Calculated properties

Within r2SCAN+U+rVV10, CrTlGeCl₆ [P312] is found to have a hole mass (in the ab plane) of 2.9 m_e and a hole mass (along c) of 2.4 m_e. Within r2SCAN+U, LiCr2SbO6 [R3] is found to have a hole mass (in the ab plane) of 11 m_e and a hole mass (along c) of 4.5 m_e. Ba3PbBr8 [I4/mmm] was studied in r2SCAN+rVV10, where its hole mass (in the ab plane) equals 1.2 m_e and its hole mass (along c) equals 1.0 m_e. BaSb [P-62m] was studied in r2SCAN+rVV10, where its hole mass (in the ab plane) equals 1.1 m_e and its hole mass (along c) equals 0.46 m_e. In₂Ba₇Se₆F₈ [C2/m] was studied in r²SCAN, where its hole mass (along b) equals 0.59 m_e and its hole mass (along c) equals 3.5 m_e. TlSc2PuO8 [Cmmm] was studied in r²SCAN, where its hole mass (along c) equals 1.0 m_e, its hole mass (along b) equals 1.2 m_e and its hole mass (along a) equals 2.2 m_e. Within r2SCAN+rVV10, the potassium magnesium chloride K₃MgCl₅ [I4/mcm] is found to have a hole mass (in the ab plane) of 4.4 m_e and a hole mass (along c) of 4.0 m_e. GdCrVO6 [Cc] was studied in r2SCAN+U, where its hole mass (at 18° from c) equals 6.0 m_e, its hole mass (at 18° from the normal to the bc plane) equals 7.2 m_e and its hole mass (along b) equals 23 m_e. the tin fluoride Sn₅F₁₂ [P2₁/c] was studied in r²SCAN, where its hole mass (at 6° from [10−1]) equals 1.5 m_e, its hole mass (at 12° from [101]) equals 3.6 m_e and its hole mass (along b) equals 17 m_e. MgZrV2O6 [P1] was studied in r2SCAN+U, where its hole mass (at 3° from [111]) equals 5.4 m_e and its hole mass (at 7° from [1−11]) equals 36 m_e. the barium tantalum niobium sulfide BaTaNbS₆ [P3] was studied in r2SCAN+rVV10, where its hole mass (in the ab plane) equals 1.1 m_e and its hole mass (along c) equals 2.6 m_e. Within r2SCAN+rVV10, Ca(OH)Cl·4H2O [P-1] is found to have a hole mass (at 12° from the normal to the ab plane) of 2.1 m_e and a hole mass (at 12° from a) of 24 m_e. GaPO₄·H₂O [C2/c] was studied in r²SCAN, where its hole mass (at 6° from [10−1]) equals 1.9 m_e, its hole mass (along b) equals 3.3 m_e and its hole mass (along [101]) equals 4.6 m_e. Tb2O2(CO3) [Cmcm] was studied in r²SCAN, where its hole mass (along c) equals 1.1 m_e, its hole mass (along b) equals 2.0 m_e and its hole mass (along a) equals 3.1 m_e. the barium tin fluoride BaSnF₄ [Amm2] was studied in r²SCAN, where its hole mass (along c) equals 1.5 m_e, its hole mass (along b) equals 1.6 m_e and its hole mass (along a) equals 11 m_e. Tl3ScPu2Se6 [C2/m] was studied in r2SCAN+rVV10, where its hole mass (along b) equals 31 m_e. the cesium dysprosium scandium telluride Cs₃Dy₂ScTe₆ [C2/m] was studied in r2SCAN+rVV10, where its hole mass (along a) equals 0.36 m_e, its hole mass (along b) equals 0.36 m_e and its hole mass (normal to the ab plane) equals 2.9 m_e. Ag₂GeTeO₆ [P3̄1c] was studied in r²SCAN, where its hole mass (in the ab plane) equals 3.5 m_e and its hole mass (along c) equals 1.1 m_e. Within r2SCAN+U, the lanthanum cerium uranium oxide LaCe₂UO₈ [Pmmm] is found to have a hole mass (along b) of 11 m_e and a hole mass (along a) of 18 m_e. C12H10AgN5O3 [P-1] was studied in r2SCAN+rVV10, where its hole mass (along [110]) equals 5.2 m_e. K2IrF6 [P-3m1] was studied in r²SCAN, where its hole mass (in the ab plane) equals 12 m_e. Within r2SCAN+U+rVV10, the manganese tin fluoride MnSn₂F₆ [P3̄m1] is found to have a hole mass (in the ab plane) of 2.1 m_e and a hole mass (along c) of 5.1 m_e. the bismuth gallium oxide BiGaO₃ [R3̄] was studied in r2SCAN+rVV10, where its hole mass (in the ab plane) equals 1.5 m_e and its hole mass (along c) equals 2.5 m_e. Within r²SCAN, Na2ScInO4 [P2/m] is found to have a hole mass (along b) of 0.76 m_e, a hole mass (along a) of 3.7 m_e and a hole mass (normal to the ab plane) of 18 m_e. the calcium technetium oxide CaTc₂O₈ [P3̄m1] was studied in r2SCAN+rVV10, where its hole mass (in the ab plane) equals 5.6 m_e and its hole mass (along c) equals 4.0 m_e. Within r2SCAN+rVV10, BiSb₃Te₆ [P2₁/m] is found to have a hole mass (along a) of 0.28 m_e, a hole mass (along b) of 0.31 m_e and a hole mass (normal to the ab plane) of 2.0 m_e. Within r²SCAN, Mg2B2O5 [P-1] is found to have a hole mass (at 34° from the normal to the ac plane) of 3.2 m_e and a hole mass (at 38° from c) of 3.9 m_e. Na2TlAg3Br6 [C2/m] was studied in r2SCAN+rVV10, where its hole mass (at 2° from c) equals 0.35 m_e, its hole mass (along b) equals 0.45 m_e and its hole mass (at 2° from the normal to the bc plane) equals 5.2 m_e. xenotime-type HoAsO₄ was studied in r²SCAN, where its hole mass (in the ab plane) equals 2.5 m_e and its hole mass (along c) equals 6.1 m_e. SrPF₆Cl [R3m] was studied in r²SCAN, where its hole mass (in the ab plane) equals 36 m_e and its hole mass (along c) equals 32 m_e. Sr₂BrCl₃ [Amm2] was studied in r2SCAN+rVV10, where its hole mass (along b) equals 2.3 m_e, its hole mass (along c) equals 3.0 m_e and its hole mass (along a) equals 3.6 m_e. Within r²SCAN, TiHfSi₂O₈ [I4̄m2] is found to have a hole mass (in the ab plane) of 1.7 m_e and a hole mass (along c) of 5.8 m_e.